DFT results

(11-20) Ni2In2Bi surface (#156), 6.6 Å film by DFT (PBEsol) → density of states within about 0.2 eV of the Fermi energy 0.504 states/eV per atom